DFT results

We ran r2SCAN meta-GGA on monoclinic Ga1 K1 O7 P2 in P2₁/c, #14 and found that its rate of change of the band gap with pressure is 66.0 meV/GPa, its calculated volume deformation potential of the band gap aV is -4.28 eV and its bulk modulus is 64.9 GPa.